First-principles data

Bi16FeSn15O56 (space group #2) was studied in DFT (r2SCAN) (remark: the magnetic order is undecided), where its net moment equals 0.05 μB/atom.
Within r2SCAN+rVV10, Sc2Ge2O7 (space group P21/m) is found to have a net moment of 0.00 μB/atom.
Cs6SeI4 (space group #167) was studied in r2SCAN+rVV10, where its net moment equals 0.00 μB/atom.
Ag16Sn7MoTe16Se8 (space group Pm) was studied in r2SCAN+rVV10 (remark: the magnetic order is undecided), where its net moment equals 0.00 μB/atom.
Within hybrid DFT (HSE06), Ba2Hf7O16 (space group #148) is found to have a net moment of 0.00 μB/atom.
CdSnAsP (space group #24) was studied in r2SCAN+rVV10, where its net moment equals 0.00 μB/atom.
Within optB86b-vdW, BS (boron monosulfide) (space group #194) is found to have a net moment of 0.00 μB/atom.
Ta2V2C3 (space group #166) was studied in DFT (r2SCAN), where its net moment equals 0.00 μB/atom.
Hg16Be16OTe31 (space group #5) was studied in HSEsol, where its net moment equals 0.00 μB/atom.
Within DFT (r2SCAN), ZrTiAl (space group #194) is found to have a net moment of 0.26 μB/atom.
Within r2SCAN+rVV10, SbBr3 (space group Pnma) is found to have a net moment of 0.00 μB/atom.
Within r2SCAN+rVV10, SmCrB4 (space group #55) (remark: 4f moments left out) is found to have a net moment of 0.00 μB/atom.
Within DFT (r2SCAN), ScTa3N6 (space group #11) is found to have a net moment of 0.00 μB/atom.
Within DFT (r2SCAN), Ba2Ga3Ge (space group Fmmm) is found to have a net moment of 0.00 μB/atom.
LaAuTl2 (space group Cmcm) was studied in r2SCAN+rVV10, where its net moment equals 0.00 μB/atom.
Within DFT (r2SCAN), KTP-type RbSnO(AsO4) is found to have a net moment of 0.00 μB/atom.
CdPuO4 (space group #12) was studied in DFT (r2SCAN) (remark: the magnetic order is undecided), where its net moment equals 0.33 μB/atom.
Within r2SCAN+U, Lu24Cu23InO72 (space group #2) is found to have a net moment of 0.00 μB/atom.
Sn15GeS32 (space group R-3m) was studied in r2SCANh, where its net moment equals 0.00 μB/atom.
Sc4AsTe3 (space group #65) was studied in DFT (r2SCAN), where its net moment equals 0.00 μB/atom.
Pt6Si5 (space group #11) was studied in r2SCAN+rVV10, where its net moment equals 0.00 μB/atom.
Mg2GeO4 (space group Pnma) was studied in hybrid DFT (HSE06), where its net moment equals 0.00 μB/atom.
Bi2AsS2 (space group P-1) was studied in r2SCAN+D4, where its net moment equals 0.00 μB/atom.
ScNi6As4 (space group #187) was studied in DFT (r2SCAN), where its net moment equals 0.00 μB/atom.
Zn12ZrTi23O60 (space group Cm) was studied in DFT (r2SCAN), where its net moment equals 0.00 μB/atom.
Ni6Zn5Al (space group #10) was studied in DFT (r2SCAN), where its net moment equals 0.00 μB/atom.
Within r2SCAN+rVV10, Sr4Zr3TiO12 (space group I4mm) is found to have a net moment of 0.00 μB/atom.
Within DFT (r2SCAN), Zr2TlN MAX phase is found to have a net moment of 0.00 μB/atom.
Pd2Sb (space group Cmc21) was studied in DFT (LDA), where its net moment equals 0.00 μB/atom.
Within r2SCAN+U+rVV10, Ga2MoO6 (space group #136) is found to have a net moment of 0.00 μB/atom.
Na2ZrO3 (sodium zirconate) (space group #15) was studied in hybrid DFT (HSE06), where its net moment equals 0.00 μB/atom.
Cd(NO3)(OH)·H2O (space group #61) was studied in r2SCAN+rVV10, where its net moment equals 0.00 μB/atom.